First-principles data

Cs2Ta3I6Cl3 (R-3, #148)
functional: r2SCAN
high-frequency dielectric constant ε∞ (r2SCAN): 3.91

Hg2CdS3 (C2, #5)
functional: r2SCAN
high-frequency dielectric constant ε∞ (r2SCAN): 6.65

Cu5ScS4 (Pm, #6)
functional: r2SCAN
high-frequency dielectric constant ε∞ (r2SCAN): 10.15

sodium bisulphate (P1, #1)
functional: r2SCAN
high-frequency dielectric constant ε∞ (r2SCAN): 2.27

RbMg8Se8Br (Amm2)
functional: r2SCAN
high-frequency dielectric constant ε∞ (r2SCAN): 3.99

BaPb2F6 (P3, #143)
functional: r2SCAN
high-frequency dielectric constant ε∞ (r2SCAN): 3.12

2H-LiTaS2
functional: r2SCAN
high-frequency dielectric constant ε∞ (r2SCAN): 10.90

Li2SnTeO6 (Pnn2, #34)
functional: r2SCAN
high-frequency dielectric constant ε∞ (r2SCAN): 3.52

AlSiO2(PO4) (I222, #23)
functional: r2SCAN
high-frequency dielectric constant ε∞ (r2SCAN): 1.88

rhombohedral caesium germanium chloride
functional: r2SCAN
high-frequency dielectric constant ε∞ (r2SCAN): 3.91

lithium strontium orthosilicate (I-42m, #121)
functional: r2SCAN
high-frequency dielectric constant ε∞ (r2SCAN): 2.87

LaCdSbO (P4/nmm, #129)
functional: r2SCAN
high-frequency dielectric constant ε∞ (r2SCAN): 10.28

Y3Bi4O8Cl5 (P4mm, #99)
functional: r2SCAN
high-frequency dielectric constant ε∞ (r2SCAN): 4.96

chalcopyrite CuAlSe2 (I-42d)
functional: r2SCAN
high-frequency dielectric constant ε∞ (r2SCAN): 6.91
experiment: electronic permittivity 6.3 (298 K, from refractive index squared)

rubidium cyanate (Pbcm, #57)
functional: r2SCAN
high-frequency dielectric constant ε∞ (r2SCAN): 2.34

Na2TeI6 (R-3, #148)
functional: r2SCAN
high-frequency dielectric constant ε∞ (r2SCAN): 5.30